{"formula": "NbSe8Ta2W", "sg": "Pmm2", "case": "+1.5% biaxial strain in the (010) plane", "xc": "rev-vdW-DF2", "density of states within about 0.4 eV of the Fermi level [states/eV per atom]": 0.610, "energy relative to the unstrained cell [meV/atom]": 5.614, "mean in-plane stress, positive in tension [GPa]": 2.811}
{"formula": "PTi2", "sg": "Pnma", "case": "on the lattice of V2P", "xc": "rev-vdW-DF2", "density of states within about 0.4 eV of the Fermi level [states/eV per atom]": 0.694}
{"formula": "Hf3TiC2S2", "sg": "P-3m1", "case": "-1.2% biaxial strain in the (0001) plane", "xc": "DFT (r2SCAN)", "remark": "doubtful: the average over energy may be far from the value at the Fermi level itself, and can even change the other way", "density of states within about 0.4 eV of the Fermi level [states/eV per atom]": 0.204}
{"formula": "Hf3Mo4N7", "sg": "C2/m", "case": "on the lattice of Hf3V4N7", "xc": "DFT (PBEsol)", "density of states within about 0.4 eV of the Fermi level [states/eV per atom]": 0.423}
{"formula": "Ni6TaV2Zn3", "sg": "Cmmm", "xc": "DFT (PBEsol)", "density of states within about 0.4 eV of the Fermi level [states/eV per atom]": 0.649, "shear modulus (Hill average) [GPa]": 87.21, "Young's modulus (Hill average) [GPa]": 227.8, "Poisson's ratio (Hill average)": 0.306, "longitudinal speed of sound in a polycrystal [km/s]": 5.677, "transverse speed of sound in a polycrystal [km/s]": 3.000}
{"formula": "S3Se5Ti3V", "sg": "P3m1", "xc": "DFT (LDA)", "density of states within about 0.4 eV of the Fermi level [states/eV per atom]": 0.548, "spin polarisation near the Fermi level [%]": -7.10, "largest spin moment on one atom [μB]": 0.563}
{"formula": "HfZrTi2Nb4Ge4", "sg": "Amm2", "case": "+2% uniaxial strain along [100]", "xc": "DFT (PBEsol)", "density of states within about 0.4 eV of the Fermi level [states/eV per atom]": 0.567, "energy relative to the unstrained cell [meV/atom]": 5.628, "uniaxial stress, positive in tension [GPa]": 5.323}
{"formula": "Cr3Pt13", "sg": "Amm2", "xc": "DFT (r2SCAN)", "remark": "not the ground state", "density of states within about 0.4 eV of the Fermi level [states/eV per atom]": 1.059, "spin polarisation near the Fermi level [%]": 44.54, "largest spin moment on one atom [μB]": 3.163}
{"formula": "HfNbSi2TaW", "sg": "Ama2", "xc": "DFT (r2SCAN)", "density of states within about 0.4 eV of the Fermi level [states/eV per atom]": 0.588, "energy relative to the Cm order [meV/atom]": 0.093}
{"formula": "Y6N5F", "sg": "C2/m", "case": "+1% biaxial strain in the (001) plane", "xc": "optB88-vdW", "density of states within about 0.4 eV of the Fermi level [states/eV per atom]": 0.214}
{"formula": "PbPtSr", "sg": "P213", "case": "+3% biaxial strain in the (001) plane", "xc": "DFT (r2SCAN)", "density of states within about 0.4 eV of the Fermi level [states/eV per atom]": 0.473, "energy relative to the unstrained cell [meV/atom]": 10.62, "mean in-plane stress, positive in tension [GPa]": 1.847}
{"formula": "AlGa2Hf6N3", "sg": "C2/m", "xc": "HISS+SOC", "density of states within about 0.4 eV of the Fermi level [states/eV per atom]": 0.278}
{"formula": "Ta2TiGe3C6", "sg": "P3m1", "xc": "PBEsol+SOC", "density of states within about 0.4 eV of the Fermi level [states/eV per atom]": 0.301}
{"formula": "Ba2CuFeO3S", "sg": "P4/nmm", "xc": "mBEEF", "density of states within about 0.4 eV of the Fermi level [states/eV per atom]": 0.180, "spin polarisation near the Fermi level [%]": -28.79, "largest spin moment on one atom [μB]": 4.017}
{"formula": "ZrNb2Mn3", "sg": "I4/mmm", "xc": "DFT (PBEsol)", "density of states within about 0.4 eV of the Fermi level [states/eV per atom]": 0.752, "spin polarisation near the Fermi level [%]": -2.69, "largest spin moment on one atom [μB]": 0.050}
{"formula": "In2Ru", "sg": "P4/mmm", "xc": "DFT (r2SCAN)", "density of states within about 0.4 eV of the Fermi level [states/eV per atom]": 0.451, "shear modulus (Hill average) [GPa]": 60.55, "Young's modulus (Hill average) [GPa]": 154.7, "Poisson's ratio (Hill average)": 0.278, "longitudinal speed of sound in a polycrystal [km/s]": 4.759, "transverse speed of sound in a polycrystal [km/s]": 2.640}
{"formula": "Ag3Ni12Sn", "sg": "P4/mmm", "xc": "DFT (r2SCAN)", "density of states within about 0.4 eV of the Fermi level [states/eV per atom]": 1.032, "spin polarisation near the Fermi level [%]": -61.99, "largest spin moment on one atom [μB]": 0.637}
{"formula": "Hf2IrPtCu2Al2", "sg": "Pmmm", "xc": "MS0", "density of states within about 0.4 eV of the Fermi level [states/eV per atom]": 0.396}
{"formula": "Ba2CdCu2Mg4Zn", "sg": "P4mm", "xc": "AM05", "remark": "doubtful", "density of states within about 0.4 eV of the Fermi level [states/eV per atom]": 0.606}
{"formula": "LaPdZn", "sg": "Pnma", "case": "+2% uniaxial strain along [001], other dimensions held", "xc": "DFT (PBEsol)", "density of states within about 0.4 eV of the Fermi level [states/eV per atom]": 0.651, "energy relative to the unstrained cell [meV/atom]": 2.803, "uniaxial stress, positive in tension [GPa]": 2.177}
{"formula": "Sn6S5", "sg": "C2/m", "case": "-0.8% uniaxial strain along [001]", "xc": "DFT (r2SCAN)", "density of states within about 0.4 eV of the Fermi level [states/eV per atom]": 0.260, "energy relative to the unstrained cell [meV/atom]": 0.135, "uniaxial stress, positive in tension [GPa]": -0.249}
{"formula": "Cu4SiGeTe6", "sg": "Cm", "case": "-2.4% biaxial strain in the (100) plane", "xc": "r2SCAN+SOC", "density of states within about 0.4 eV of the Fermi level [states/eV per atom]": 0.199}
{"formula": "C14 Cr2Ti", "sg": "P63/mmc", "case": "-1% biaxial strain in the (0001) plane", "xc": "HISS", "density of states within about 0.4 eV of the Fermi level [states/eV per atom]": 0.409, "energy relative to the unstrained cell [meV/atom]": 3.064, "mean in-plane stress, positive in tension [GPa]": -3.624}
{"formula": "Bi4CoP4Rh3", "sg": "P1", "case": "-3% biaxial strain in the (100) plane", "xc": "DFT (PBEsol)", "remark": "doubtful: the average over energy may be far from the value at the Fermi level itself, and can even change the other way", "density of states within about 0.4 eV of the Fermi level [states/eV per atom]": 0.229}
{"formula": "Mo3S8Ta", "sg": "Imm2", "xc": "rev-vdW-DF2", "density of states within about 0.4 eV of the Fermi level [states/eV per atom]": 0.281}
{"formula": "CoRuCu10", "sg": "Pm", "xc": "HSEsol", "density of states within about 0.4 eV of the Fermi level [states/eV per atom]": 0.311, "spin polarisation near the Fermi level [%]": -19.29}
{"formula": "BaAuZn", "sg": "Cmcm", "xc": "DFT (PBEsol)", "density of states within about 0.4 eV of the Fermi level [states/eV per atom]": 0.584, "highest zone-centre vibration of the computed cell [cm⁻¹]": 151.0}
{"formula": "HfNi2Ru6Sc3", "sg": "R3m", "xc": "DFT (r2SCAN)", "density of states within about 0.4 eV of the Fermi level [states/eV per atom]": 0.850}
{"formula": "Zr2WReS8", "sg": "Pmm2", "case": "+3% shear strain between [100] and [001]", "xc": "hybrid DFT (HSE06)", "density of states within about 0.4 eV of the Fermi level [states/eV per atom]": 0.188}
{"formula": "Se5Y", "sg": "Cmcm", "xc": "optB88-vdW", "density of states within about 0.4 eV of the Fermi level [states/eV per atom]": 0.494}
{"formula": "Pb5Se6", "sg": "C2/m", "xc": "DFT (PBEsol)", "density of states within about 0.4 eV of the Fermi level [states/eV per atom]": 0.560}
{"formula": "Ga2Hf7O6", "sg": "C2/m", "xc": "DFT (LDA)", "density of states within about 0.4 eV of the Fermi level [states/eV per atom]": 0.291}